compound & space group & system & theory & remark & substitutional energy [eV] \\
\hline
CuAu-ordered Ga₀.₅Al₀.₅N & - & P_N, 1-in-16 replacement & MACE-MPA-0 (machine-learned potential) & - & 2.8 \\
ordered Mg₀.₅Zn₀.₅S₀.₇₅Te₀.₂₅ & Amm2 & Al_Zn, 1-in-8 replacement & PBE & - & 0.8 \\
NaCu2 & Fd-3m & Zn substituting for Cu, 1 in 16 & PET-OMat-S (machine-learned potential) & - & -0.3 \\
Laves phase CsBi2 & Fd-3m & Sb substituting for Bi, 1 in 16 & rev-vdW-DF2 & doubtful: it includes the strain energy of another functional's geometry & 0.1 \\